First-principles data

We ran LDA on the (100) face of Pt₂Sc₂Mg [P4/mbm, #127] (3.7 Å thick) and found that its γ_surf is 1.9 J/m2.

We ran HSE06 on the (010) face of Ag₅IrSc₆ [Cmmm, #65] (21.4 Å thick) and found that its work function is 3.7 eV.